Simulation summary

r2SCAN meta-GGA run on IrRh (space group #59) finished: electronic density of states near the Fermi level (within about 0.2 eV) = 1.051 states/eV per atom
SG4 run on Sc₅RuAu₄ (space group #123) finished: electronic density of states near the Fermi level (within about 0.2 eV) = 0.658 states/eV per atom
HSE06 hybrid DFT run on TiNi2Sn (space group Fm-3m), (110) surface, 4.3 Å film finished: electronic density of states near the Fermi level (within about 0.2 eV) = 0.577 states/eV per atom
mBEEF run on YZrBi (space group #139) finished: electronic density of states near the Fermi level (within about 0.2 eV) = 0.999 states/eV per atom
HSE06 hybrid DFT run on CoPdNi₂ (112̄0) surface (space group #187), 5.1 Å thick film (remark: doubtful: the run may have ended in a false, metastable or unconverged electronic or spin state) finished: electronic density of states near the Fermi level (within about 0.2 eV) = 0.242 states/eV per atom, spin polarization near the Fermi level = 8.54 %, largest local magnetic moment (spin contribution) = 2.219 μB
DFT-LDA run on CaScSe₂ (112̄0) surface (space group #166), 7.9 Å thick film finished: electronic density of states near the Fermi level (within about 0.2 eV) = 0.642 states/eV per atom
r2SCAN meta-GGA run on Rh₂Pd₃ (space group #166) finished: electronic density of states near the Fermi level (within about 0.2 eV) = 1.660 states/eV per atom
DFT-LDA run on O3-CoO₂ finished: electronic density of states near the Fermi level (within about 0.2 eV) = 0.886 states/eV per atom, average v_F = 1.516 10⁵ m/s, spin polarization near the Fermi level = -45.58 %, largest local magnetic moment (spin contribution) = 0.573 μB
HSE12s run on Sc3Zr, (0001) film, about 8 Å thick finished: electronic density of states near the Fermi level (within about 0.2 eV) = 1.404 states/eV per atom
HSE12 run on VNi₃ (100) surface (space group #59), 8.1 Å thick film finished: electronic density of states near the Fermi level (within about 0.2 eV) = 0.465 states/eV per atom
r2SCAN meta-GGA run on Y₃Cu (110) surface (space group #123), 12.2 Å thick film finished: electronic density of states near the Fermi level (within about 0.2 eV) = 1.526 states/eV per atom
r2SCAN meta-GGA run on IrB₃ (112̄0) surface (space group #194), 4.4 Å thick film finished: electronic density of states near the Fermi level (within about 0.2 eV) = 0.440 states/eV per atom
BEEF-vdW run on Zr2BN (space group Cmcm), (001) surface, 8.0 Å film finished: electronic density of states near the Fermi level (within about 0.2 eV) = 0.601 states/eV per atom
PBEsol+U+SOC run on B1 TmSb finished: electronic density of states near the Fermi level (within about 0.2 eV) = 1.507 states/eV per atom, largest local magnetic moment (spin contribution) = 1.668 μB, max. abs. orbital moment on a single atom = 2.838 μB
r2SCAN meta-GGA run on Hf3Rh2CuGaAl2 (space group Amm2), (010) surface, 6.2 Å film (remark: doubtful) finished: electronic density of states near the Fermi level (within about 0.2 eV) = 0.799 states/eV per atom
r2SCAN meta-GGA run on FeCoPdNi (110) surface (space group #99), 3.6 Å thick film finished: electronic density of states near the Fermi level (within about 0.2 eV) = 0.685 states/eV per atom, largest local magnetic moment (spin contribution) = 3.227 μB